Calculated properties

When the reaction N-H* + AlCl3 → N-AlCl2* + HCl on amorphous Si₃N₄ with surface densities of 4.3 NH₂ and 4.3 NH per nm² (1.16 nm² periodic slab, gas held at 10 Pa) is calculated with transition-state theory on r2SCAN+rVV10 (remark: not checked against measurements; its edge-sharing tetrahedra may be unusually reactive; one patch of a glass that a learned potential made; the adsorbed by-product has given its proton to another atom; the slab has a lower form), the Arrhenius activation energy of desorption of the gaseous product (250 °C) is 0.82 eV, the log10 of the prefactor of desorption of the gaseous product in s⁻¹ (250 °C) is 16.5 and the log10 of the rate constant of desorption of the gaseous product in s⁻¹ (250 °C) is 8.6.
We ran transition-state theory on rev-vdW-DF2//r2SCAN+rVV10 on the reaction Ru(dmbd)(CO)3 → Ru(dmbd)(CO)2* + CO (Ru(dmbd)(CO)3 = tricarbonyl(2,3-dimethylbutadiene)ruthenium) on amorphous SiO₂ with a methylated surface, used as a model of SiOCH, having 2.8 Si-CH₃ and 1.4 OH per square nanometer (1.45 nm² periodic slab, gas held at 10 Pa) (remark: not checked against measurements; one patch of a glass that a learned potential made; the slab may have a lower form) and found that its Arrhenius activation energy of desorption of the gaseous product (250 °C) is 0.27 eV and its log10 of the rate constant of desorption of the gaseous product in s⁻¹ (250 °C) is 12.8.